Calculated properties

| Formula | Symmetry | Method | Remark | Calculated least direct gap [eV] |
|---|---|---|---|---|
| NaTbGeO4 | Pnma | DFT-HSE06 | 4f levels left out | 5.61 |